* full-Heusler Ru$_{2}$TiSn: HSE06 hybrid DFT electronic permittivity 24.0, refractive index 4.90, birefringence 0.000, reflectance below the gap 0.437, electronic polarisability 12.9 Å³ per formula unit
* Sr$_{2}$NbMoO$_{6}$ [C2/m]: r2SCAN+U and HSE06 electronic permittivity 5.81, ionic permittivity 16.6, refractive index 2.41, birefringence 0.068, reflectance below the gap 0.171, electronic polarisability 19.3 Å³ per formula unit
* AgGaP$_{2}$S$_{6}$ [C2]: r2SCAN and r2SCAN+rVV10 electronic permittivity 6.57, ionic permittivity 5.90, refractive index 2.56, birefringence 0.630, reflectance below the gap 0.192, electronic polarisability 31.9 Å³ per formula unit
* MgGe(BO$_{3}$)$_{2}$ [R$\bar{3}$]: HSE06 hybrid DFT electronic permittivity 3.09, refractive index 1.76, birefringence 0.119, reflectance below the gap 0.076, electronic polarisability 8.52 Å³ per formula unit
* barium thiocyanate (Ba(SCN)$_{2}$) [C2/c]: r2SCAN meta-GGA electronic permittivity 3.14, ionic permittivity 3.85, refractive index 1.77, birefringence 0.292, reflectance below the gap 0.077, electronic polarisability 15.2 Å³ per formula unit
* LiMgAs [F-43m]: r2SCAN meta-GGA electronic permittivity 6.81, ionic permittivity 4.47, refractive index 2.61, birefringence 0.000, reflectance below the gap 0.199, electronic polarisability 9.22 Å³ per formula unit
* HfSnSi$_{2}$O$_{7}$ [C2]: HSE06 hybrid DFT electronic permittivity 3.66, refractive index 1.91, birefringence 0.100, reflectance below the gap 0.098, electronic polarisability 15.6 Å³ per formula unit
* NaBeAs [P63/mmc]: HSE06 hybrid DFT electronic permittivity 7.07, refractive index 2.66, birefringence 0.398, reflectance below the gap 0.205, electronic polarisability 8.94 Å³ per formula unit
* Ag$_{2}$ScAlTe$_{4}$ [I$\bar{4}$]: r2SCAN and r2SCAN+rVV10 electronic permittivity 7.71, ionic permittivity 2.15, refractive index 2.78, birefringence 0.005, reflectance below the gap 0.221, electronic polarisability 42.0 Å³ per formula unit
* LiFeGe$_{2}$O$_{6}$ [C2/c]: HSE06 hybrid DFT electronic permittivity 3.63, refractive index 1.91, birefringence 0.044, reflectance below the gap 0.097, electronic polarisability 12.2 Å³ per formula unit
* Ba$_{2}$Sc$_{2}$(B$_{2}$O$_{5}$)(BO$_{3}$)$_{2}$ [C2/c]: r2SCAN meta-GGA electronic permittivity 3.27, ionic permittivity 8.72, refractive index 1.81, birefringence 0.041, reflectance below the gap 0.083, electronic polarisability 24.1 Å³ per formula unit
* SrV$_{4}$O$_{8}$ [C2/m]: r2SCAN+U and HSE06 (remark: has imaginary modes) electronic permittivity 4.36, refractive index 2.09, birefringence 0.689, reflectance below the gap 0.124, electronic polarisability 22.3 Å³ per formula unit, highest polar longitudinal frequency 755 cm-1